Computed values

a single W adatom on Ru(0001) with Mo in a quarter of its top layer was studied in r2SCAN+rVV10 (remark: the added element's arrangement is assumed), where its adatom–Ru bond length (shortest) at the lowest-barrier diffusion transition state equals 2.25 Å, its height above the topmost atom of the clean surface at the saddle point of the lowest-barrier hop equals 1.77 Å, its net atomic charge from Bader analysis at the saddle of the easiest hop equals 0.27 e and its absolute Hirshfeld spin moment of the adatom at the saddle point of the easiest hop equals 0.00 Bohr magnetons.